DFT results

Compound, Symmetry, System, Method, Remark, Step dipole moment per period (positive if it lowers the work function) [D]
W, Im-3m, "step edge parallel to [010] between (100) terraces, obtained from the unreconstructed stepped (301) surface with single-layer steps and 4.7 Å terraces", LDA on rescaled PBEsol geometries, such dipoles came out smaller than the few measured ones, 0.021